carborundum (No. 186), substitutional Nb on the Si site at the C core of the vacancy Frank partial, 4H, 1/4[0001] Burgers vector, ⟨11-20⟩ line, (0001) fault, lowest core configuration found, one defect per 12.3 Å of dislocation line; r2SCAN (remark: this method missed its lab check in Si); binding energy to the dislocation (positive if they attract, Fermi level at mid-gap, charge 0 at the core and +1 in the bulk): 2.19 eV; binding energy to the dislocation (positive if they attract, charge +1): 2.15 eV; binding energy to the dislocation (positive if they attract, charge 0): 2.67 eV
gallium(III) arsenide (No. 216), As-site Ge at a perfect (undissociated) screw dislocation, Burgers vector 1/2⟨110⟩, line along ⟨110⟩, core structure: glide set, reconstructed with a double period, one defect per 16.0 Å of line; dielectric-dependent r2SCAN hybrid on r2SCAN geometries (remark: the same calculation in r2SCAN missed its lab check in Si); binding energy to the dislocation (positive if they attract, charge -1): 0.54 eV